FePt5Sb (space group P4/mmm) | DFT-r2SCAN | volume dependence of the magnetic moment, ∂ln m/∂ln V: 0.38 | hydrostatic bulk modulus: 201 GPa
Ta6Co16Ge7 (space group Fm-3m) | DFT-r2SCAN | volume dependence of the magnetic moment, ∂ln m/∂ln V: 2.33 | hydrostatic bulk modulus: 219 GPa
Y5Ir4Pd (space group P4/mmm) | DFT-r2SCAN | volume dependence of the magnetic moment, ∂ln m/∂ln V: 13.3 | hydrostatic bulk modulus: 125 GPa
Mn2FeCo2IrAl2 (space group P-4m2) | DFT-r2SCAN | volume dependence of the magnetic moment, ∂ln m/∂ln V: 1.21 | hydrostatic bulk modulus: 162 GPa